rigid-ion Morse (force field) run on CaSrZrSnO6 [P4/mmm] finished: lowest optical phonon at the zone centre (negative if imaginary) = -68.29 cm⁻¹
PET-OMat-S (machine-learned potential) run on Cs2PbZnBr6 [P4/mmm] finished: lowest optical phonon at the zone centre (negative if imaginary) = -120.0 cm⁻¹